Calculated properties

gaseous Ni(NH3), name: amminenickel
functional: G0W0@ωB97X-D3(BJ)//ωB97X-D3(BJ)
remark: not checked against measurements; a ground state's spin is unsure; spin-contaminated
binding energy of occupied level 7 (counted from the highest, with levels of like energy grouped): 13.4 eV
binding energy of occupied level 8 (counted from the highest, with levels of like energy grouped): 13.5 eV
binding energy of occupied level 9 (counted from the highest, with levels of like energy grouped): 18.0 eV
binding energy of occupied level 10 (counted from the highest, with levels of like energy grouped): 29.1 eV

oxygen vacancy (V_O) close to the interface between amorphous La2O3 and amorphous SiO2, 1.5 Å into the amorphous La2O3 from interface 2, site bonded to 4 La, E_F at the VBM of amorphous La2O3, vs. O2 molecules
functional: r²SCAN
remark: one site in one model; a nearby site is lower; a lower state of another sort isn't counted; a lower structure may be missing; not checked against measurements
formation energy (charge +2): 0.74 eV

amorphous SiO2 with 4.1 OH per nm², reaction (O)2Si(SiCl3)Cl* + H2O → (O)2Si(SiCl3)(OH)* + HCl (co-reactant's ligand exchange; following O-H* + Si2Cl6 → O-Si(SiCl3)Cl2* + HCl and then O-H* + O-Si(SiCl3)Cl2* → (O)2Si(SiCl3)Cl* + HCl; the grafted Si is bonded to two O of the surface; SiCl3 = trichlorosilyl), 1.45 nm² cell
functional: r²SCAN+rVV10
remark: one patch of a glass that a learned potential made
zero-point correction to the activation barrier (from the adsorbed state): -0.03 eV
zero-point correction to the transition-state energy (relative to the separated reactants): 0.07 eV
zero-point correction to the adsorption energy before reaction: 0.09 eV
zero-point correction to the reaction energy (from the separated reactants to the separated products): -0.04 eV

3C-SiC in F-43m, Cr on Si's site, 3C polytype, charge +1, spin 1/2, about D2d symmetry, nucleus: Si with 4 C at 1.88 to 1.90 Å, 3.1 Å from the atom with the most spin, mean of 8 alike
functional: HSE06
net spin on the atom (in its Voronoi cell): 0.008 electrons
net s spin on the atom (in its PAW sphere): 0.003 electrons
net p spin on the atom (in its PAW sphere): 0.005 electrons
net d spin on the atom (in its PAW sphere): -0.001 electrons

attack by the O atom of aqueous NH2OH on ZrO2 (modeled by the Zr(OH)3-OZr(OH)3 cluster) with rupture of the Zr–O bond, 3 additional explicit water molecules, 1 M etchant, pathway in which the metal first binds the incoming group
functional: PBE0-D3(BJ)/SMD//B3LYP-D4
remark: this method missed its lab check; includes the metal's uptake of water; the metal may hold too few waters; forms with a further bridge, which can be much lower, were left out
Gibbs energy of the reactant complex relative to the separated reactants (25 °C): -38.5 kJ/mol
Gibbs energy of the intermediate relative to the separated reactants (with the bond whole and a new group other than water on the metal, 25 °C): -69.8 kJ/mol
Gibbs energy of the second transition state relative to the separated reactants (Zr-O breaks, 25 °C): -25.7 kJ/mol
Gibbs energy of the product complex relative to the separated reactants (25 °C): -53.1 kJ/mol

a 6-atom Bi cluster on bare TiC(100), unreacted with the surface
functional: RPBE
remark: the same calculation in r2SCAN+rVV10 missed its lab check; a larger cell may hold a lower, longer shape
energy of the heaped or upright form less the flat-lying form: 0.53 eV

monoclinic hafnia, N_O-Ta_Hf pair, 3-fold Hf-coordinated O site, mean distance 2.08 Å, total magnetic moment 1 μB for q = +3 and 0 μB for q = +2, metastable configuration for q = +3
functional: HISS
remark: one charge is never the lowest (negative U); the pair isn't bound at some charges; such values missed their lab check
relaxation energy (charge +3, from the geometry of charge +2): 1.44 eV
Huang Rhys factor (charge +3, from the geometry of charge +2): 36
effective phonon energy (charge +3, along the +3/+2 configuration coordinate): 36 meV
relaxation energy (charge +2, from the geometry of charge +3): 1.46 eV
Huang Rhys factor (charge +2, from the geometry of charge +3): 35
effective phonon energy (charge +2, along the +3/+2 configuration coordinate): 37 meV

amorphous In-Ga-Zn oxide (In:Ga:Zn = 1:3:6), O atom (neighbours Ga at 1.93 Å (which has 3 O), Zn at 1.98 Å (4 O), Zn at 2.02 Å (4 O), Zn at 2.05 Å (4 O); 3.9 Å from the defect) at an O vacancy holding one H (charge -1; as H on metal; the missing O was bonded to 1 Ga and 3 Zn; nearest metals Ga at 1.8 Å, Zn at 2.0 Å, Zn at 2.0 Å, Zn at 2.6 Å and In at 3.3 Å)
functional: HSE06 ΔSCF on r²SCAN geometries
remark: not checked against measurements; a learned potential made the glass; it may ionize in a larger cell; metals trap two of the electrons, and in HSE06 such forms are almost never as stable as charge +1; without the cell's charged background, about 0.2 eV higher per unit of positive charge
core-level O 1s binding-energy shift (relative to its element's mean in the defect-free film): -0.35 eV

Ta2AlC in P63/mmc, Li migration by the vacancy mechanism, on Al's site, paired with a vacancy of Al
functional: r²SCAN
remark: not checked against measurements; activation energies built on it missed their lab check
migration barrier (within the (001) plane): 0.85 eV
top of the highest hop in which the guest moves (above the lowest guest-vacancy pair): 0.85 eV

Cl-covered AlN(10-10) at a coverage of 13.0 Cl atoms/nm², starting from the clean surface, lateral cell area of 0.93 nm²
functional: r²SCAN+rVV10
remark: a rebuilt layer, which a real surface needn't reach; from a provisional projection
mean Cl-Al ICOHP (added Cl bonded to 1 Al): -7.13 eV
mean Cl-Al bond order ICOBI (added Cl bonded to 1 Al): 0.86

SiOCN (amorphous, 11 at% H, model formula Si40O40N18C10H14), reaction Si-N + HBr → Si-Br + H-N of one molecule with one Si-N bond, lowest among the bonds of this kind examined
functional: PBE0-D3(BJ) on r²SCAN+rVV10 geometries
remark: the same calculation in r2SCAN+rVV10 missed its lab check on reaction energies; the glass is a bond-switching model
reaction energy (from the free gas and the empty glass, negative if favourable): -1.03 eV

cubic Y2O3 in Ia-3, Ge on Y's site next to Si on Y's site, charge +1, spin 1/2, on the Y site with 6 O at a mean 2.28 Å and the Y site with 6 O at a mean 2.28 Å, about C1 symmetry, nucleus: Ge with 3 O at 1.82 to 1.89 Å, part of the defect and with the most spin
functional: HSE06
remark: this charge is never the stable one
net spin on the atom (in its Voronoi cell): 0.499 electrons
net s spin on the atom (in its PAW sphere): 0.218 electrons
net p spin on the atom (in its PAW sphere): 0.142 electrons
net d spin on the atom (in its PAW sphere): 0.005 electrons

bare 2×1-reconstructed diamond(100) with symmetric dimers, etch step NF3(g) → F (on 1 C) + NF2 (near the surface, with no covalent bond to it) (NF3 breaking its N-F bond), periodic slab with a lateral area of 1.01 nm²
functional: r²SCAN+rVV10
remark: r2SCAN+rVV10's magnetism here may be an artefact; charges from the smooth valence density
total Bader charge of the atoms that came from the gas (at the transition state): -0.20 e

H2O adsorbed on Ru(0001) precovered with 5.9 Cl per nm², 1.02 nm² cell
functional: rev-vdW-DF2
remark: this method missed its lab check on clean surfaces
adsorption energy (negative if bound): -0.77 eV
change in adsorption energy from the clean surface (positive if weaker): -0.16 eV

amorphous In-Ga-Zn oxide (In:Ga:Zn = 4:1:1), O atom (bonded to 3 In; to 4 In without the defect; 1.56 Å from the defect) at interstitial H (charge +1; as a hydroxyl; nearest metals Zn at 2.4 Å, Ga at 2.5 Å, In at 2.6 Å, In at 2.8 Å and In at 2.9 Å)
functional: HSE06 on r²SCAN geometries
remark: such values missed their lab check; a learned potential made the glass
quadrupole coupling C_Q of ¹⁷O: 2.92 MHz

ordered Mg0.25Zn0.75Se in #215, point defect Hf_Zn, alloy with an ordered atomic arrangement
functional: HSE06
zero phonon line (hole capture at charge +1): 1.84 eV
relaxation energy (hole capture at charge +1): 0.34 eV
mean phonon energy (hole capture at charge +1): 26 meV
lower bound on the Huang Rhys factor (hole capture at charge +1): 12.9
classical barrier to nonradiative capture (hole capture at charge +1): 1.64 eV
emission peak if radiative (hole capture at charge +1): 1.50 eV

SiO2/Si(001) stack compressed biaxially by 1.5%, Si atom (bonded to 3 Si at 2.37 Å; 2.2 Å from the defect's centre; 3.3 Å into the Si from the interface) at a Si vacancy (charge -2; 2.1 Å into the Si from the interface) in a stack
functional: HSE06 ΔSCF
remark: atoms' shifts narrowly missed their lab check; one small model of the interface; the frozen core made Si's shifts 12% too large in test molecules
core-level Si 2p binding-energy shift (relative to the mean line inside the Si without the defect): -1.34 eV

amorphous In2O3, O atom (bonded to 4 In; 3.24 Å from the defect) at interstitial H (charge +1; as a hydroxyl; nearest metals In at 2.7 Å, In at 2.7 Å, In at 2.7 Å, In at 3.2 Å and In at 3.8 Å)
functional: r²SCAN
remark: not checked against measurements; a learned potential made the glass; the structure isn't a minimum in HSE06; without the cell's charged background, about 0.2 eV higher per unit of positive charge; with the core hole its sign may differ
initial-state O 1s binding-energy shift (relative to its element's mean in the defect-free film): 0.18 eV
initial-state O 1s binding-energy shift (relative to the same atom without the defect): 0.08 eV

bare TiN(100), ordered monolayer of the thiol C7H8S (R-SH → RS* + ½ H2, R = benzyl), 4.48 molecules per nm², 2 per cell
functional: r²SCAN+rVV10 on rev-vdW-DF2 geometries
remark: this kind of calculation missed its lab check; such changes were mostly too negative
change in work function on coating: 1.40 eV

transition state of the gas-phase protolysis Rh(EtCp)(chd) + HBr → Rh(chd)Br + EtCpH, singlet path; EtCpH: 1-ethylcyclopentadiene, chd: 1,3-cyclohexadiene
functional: ωB97X-D3(BJ)
Rh-C distance (breaking bond): 2.21 Å
Rh-C Mayer bond order (breaking bond): 1.63
H-Br distance (breaking bond): 1.99 Å
H-Br Mayer bond order (breaking bond): 0.37
Rh-Br distance (forming bond): 3.69 Å
Rh-Br Mayer bond order (forming bond): 0.08

reaction HfCp(NH)Cl3* → Hf(HCl)CpNCl2* on Hf/N-terminated HfN(100)
functional: harmonic transition-state theory on r²SCAN+rVV10//rev-vdW-DF2
remark: the same calculation in rev-vdW-DF2 missed its lab check on barriers; an adsorbate's ring lies on the surface, and has nearly left its metal; probably too high; no saddle, and the path may rise further
log10 of the backward rate constant in s⁻¹ (300 °C): 8.4

1L-HfS2 on polar 1L-CuGaP2Se6, √3×√3 on 1×1 coincidence cells with 30° rotation, polar layer strained, dipole flipped from away from HfS2 to toward it
functional: r²SCAN+rVV10
remark: not checked against measurements
change in energy: -1.03 meV/Å²
change in the electrostatic potential step (vacuum above minus below): 0.684 V
change in the valence band offset (HfS2's edge minus the polar layer's): -0.302 eV
change in the conduction band offset (HfS2's edge minus the polar layer's): -0.339 eV
change in the mean electrostatic potential at HfS2's atoms relative to the polar layer's: 0.326 V

amorphous indium-zinc oxide (1:5 In:Zn), O atom (bonded to 4 Zn at 1.88 to 2.01 Å), quenched sample no. 4, free of defects
functional: HSE06 on r²SCAN geometries
remark: such values missed their lab check; a learned potential made the glass
quadrupole coupling C_Q of ¹⁷O: 1.22 MHz

rearranged form of amorphous Al2O3 with OH, then modified (added HCl: 3.6 per nm²), recoil ejection of AlCl(OH2) from the surface, kick along the outward normal to the group AlCl(OH2) as a whole, which has 3 Al-O bonds to the surface and whose Al lies 1.47 Å below the highest atom, 1.11 nm² cell at 0 K, one trajectory after a recoil of 10.38 eV, the departing fragment being the kicked atoms with any ligands that hung on them, less any that have broken away
functional: r²SCAN molecular dynamics
remark: may be off, as the trajectory didn't conserve energy well; a learned potential made the glass
kinetic energy of the departing fragment along the normal (at 141.47 fs): 0.55 eV
kinetic energy of the departing fragment along the normal (at 189.79 fs): 0.52 eV
kinetic energy of the departing fragment along the normal (at 247.18 fs): 0.20 eV

non-crystalline In–Ga–Zn oxide with [In]:[Ga]:[Zn] = 1:1:2, O atom (bonded to 1 In, 1 Ga and 1 Zn; 3.04 Å from the defect) at an O vacancy (charge +2; the missing O was bonded to 2 In and 1 Ga; nearest metals In at 2.3 Å, In at 2.3 Å, Ga at 3.2 Å, Ga at 3.3 Å and Ga at 3.3 Å)
functional: r²SCAN
remark: such values missed their lab check; a learned potential made the glass; includes a lasting rearrangement of the glass
quadrupole coupling C_Q of ¹⁷O: 5.07 MHz
field-gradient asymmetry η: 0.46

baddeleyite (zirconium dioxide), N_O-N_O pair, charge +3, spin 1/2, on the O site with 3 Zr at a mean 2.09 Å and the O site with 3 Zr at a mean 2.09 Å, about C1 symmetry, nucleus: O with 4 Zr at 2.15 to 2.27 Å, 2.99 Å from the atom with the most spin
functional: PBEsol on HSE06 geometries
isotropic ¹⁷O hyperfine coupling a: -2.35 MHz
axial ¹⁷O hyperfine coupling b (A∥ = a + 2b): -2.61 MHz
net spin on the atom (in its Voronoi cell): 0.018 electrons

near-interface C_O plus H in an a-SiO2/a-InGaZnO4 stack, z = 2.5 Å into amorphous InGaZnO4, with z = 0 at interface 2
functional: HSE06
remark: one site in one model; includes a wider rearrangement of the stack; its depth differs with its charge; not checked against measurements
binding energy (positive if bound) relative to a free H atom (charge +1 before and after): 3.97 eV
binding energy (positive if bound) relative to a free H atom (charge 0 before and after): 2.93 eV
binding energy (positive if bound) relative to a free H atom (charge -1 before and after): 4.31 eV

a-Na2Si2O5, one H2O molecule, at one cell's bottleneck, in a ring of 4 Na, 2 Si and 6 O atoms, centred 1.94 Å from the nearest atom of the undisturbed glass, closest contact H to O 1.48 Å
functional: r²SCAN on r²SCAN+rVV10 geometries
remark: not checked against measurements; a learned potential made the glass; bonds of the glass change; for the intact gas, which may also react with the glass; one of the path's saddles is unconfirmed, so the barrier may be too low; a lower path may be missing
barrier to permeation (highest point of the easiest path through the glass, relative to the free gas): 0.38 eV
barrier to diffusion (highest point of the easiest path through the glass, relative to the lowest site): 1.33 eV

V-doped Si (Fd-3m, 3.9×10²⁰ cm⁻³, 0.781 at.% substitutional V), regularly spaced neutral dopants, constrained to the pristine r2SCAN cell, no SO coupling
functional: TASK on r²SCAN geometries
remark: not checked against measurements; its carriers are neither clearly free nor bound; the valence band edge is ill-defined
mean energy of the majority-spin V d level in the conduction band (above the valence band edge): 1.40 eV
bottom of the majority-spin V d level in the conduction band (above the valence band edge): 1.13 eV
top of the majority-spin V d level in the conduction band (above the valence band edge): 1.70 eV
filling of the majority-spin V d level in the conduction band: 0.0 %
share on V of the majority-spin V d level in the conduction band: 48 %

substrate-free brookite-type TiO2 film ((001) orientation, 6 cation layers), indexed to lattice parameters 9.2, 5.4 and 5.1 Å, both faces N-substituted, each with 1 × (2 N for 3 O) per 50 Å² cell
functional: one-shot HSE06 on r²SCAN+rVV10 orbitals and geometries
remark: this method missed its lab check; the k-mesh can miss a band edge
ionisation energy (from the bulk band edge, mean of both faces): 8.09 eV

zirconium nitride in #225, tensile loading in the [111] direction, uniaxial stress state
functional: r²SCAN
remark: this method missed its lab check; in r2SCAN an instability sets in before the peak
ideal tensile strength (first peak of the true stress): 94.1 GPa
ratio of the ideal strength to the Young's modulus: 0.288

magnesium oxide in #225, Al_Mg-V_Mg pair, charge 0, spin 1/2, about Cs symmetry, nucleus: Mg with 6 O at 2.03 to 2.15 Å, 2.15 Å from the atom with the most spin, mean of 2 alike
functional: r²SCAN on HSE06 geometries
remark: HSE06, which gave the structure, may spread the hole too far; its structure isn't quite that of the measured centre; the isotropic part lacks core polarization
isotropic ²⁵Mg hyperfine coupling a: 2.07 MHz
axial ²⁵Mg hyperfine coupling b (A∥ = a + 2b): -0.14 MHz